Calculated properties

Sb6Se6Te2S (Cm) was studied in r²SCAN+D3(BJ), where its hole conductivity effective mass (directional harmonic mean) equals 0.354 m₀ and its energy relative to the composition-weighted average of Sb₂Se₂Te and Sb₂Se₂S in their R3m forms equals 1.231 meV per atom.
Within optB88-vdW, Ta₃TeI₇ (#186) is found to have a hole conductivity effective mass (directional harmonic mean) of 4.710 m₀.
Mg₂Hg₂ZnCd₃S₈ (#6) was studied in DFT (PBEsol) (remark: doubtful: it relaxed to a cell whose proportions differ from the given one's by over 8%), where its hole conductivity effective mass (directional harmonic mean) equals 0.349 m₀ and its energy relative to the composition-weighted average of MgHgZn₂S₄ and MgHgCd₂S₄ in their R3m forms equals 1.647 meV per atom.
Within rev-vdW-DF2, Sn₂Ge₂STe₃ (#6) is found to have a hole conductivity effective mass (directional harmonic mean) of 0.274 m₀.
Within r2SCAN meta-GGA, K₄In₃GaS₈ (potassium indium gallium sulfide) (#1) is found to have a hole conductivity effective mass (directional harmonic mean) of 1.131 m₀ and an energy relative to the composition-weighted average of KInS₂ and KGaS₂ in their Pna21 forms of 2.069 meV per atom.
A sheet of AlCl3 (R-3) (3 layers) was studied in HSE06+D3 (remark: doubtful), where its hole conductivity effective mass (directional harmonic mean) equals 1.989 m₀.
Pb₂TiSnO₆ (lead titanium tin oxide) (#107) was studied in DFT-LDA, where its hole conductivity effective mass (directional harmonic mean) equals 0.575 m₀.
NaBaSrO6At (F-43m) was studied in r2SCAN meta-GGA (remark: doubtful), where its hole conductivity effective mass (directional harmonic mean) equals 1.539 m₀.